Crystal  System  Theory  Remark  Result
Cu2O(100) model of the Cu native oxide, with 5.6 bridging OH sites per nm²  tetrakis(dimethylamido)titanium adsorbed, surface cell area 1.43 nm²  r²SCAN+rVV10  -  closest approach of the molecule's N to any surface H atom 1.77 Å; adsorbate net charge from Bader analysis 0.02 e
methylated a-SiO2 (SiOCH model) with 2.8 Si-CH3 and 1.4 OH per nm²  (dimethylamino)dimethyl(3,3,3-trifluoropropyl)silane adsorbed, surface cell area 1.45 nm²  r²SCAN+rVV10  one patch of a glass that a learned potential made; the slab may have a lower form  closest approach of the molecule's N to any surface H atom 1.65 Å; adsorbate net charge from Bader analysis 0.07 e
amorphous Si3N4 with 4.3 NH2 and 4.3 NH per nm²  (dimethylamino)dimethyl(octyl)silane adsorbed, 2.33 nm² cell  r²SCAN+rVV10  one patch of a glass that a learned potential made; the slab has a lower form  closest approach of the molecule's N to any surface H atom 2.21 Å; adsorbate net charge from Bader analysis -0.02 e
amorphous HfO2 with 6.7 OH per nm²  hexamethyldisilazane adsorbed, 1.19 nm² cell  r²SCAN+rVV10  one patch of a glass that a learned potential made  closest approach of the molecule's N to any surface H atom 1.89 Å; closest approach of the molecule's H to any surface O atom 2.29 Å; adsorbate net charge from Bader analysis 0.04 e